* stishovite (silica): DFT (PBE) relative total energy (P6222 phase taken as zero) 183.5 meV atom⁻¹
* tetragonal WSi2 (space group I4/mmm): DFT (LDA) relative total energy (P6222 phase taken as zero) -67.07 meV atom⁻¹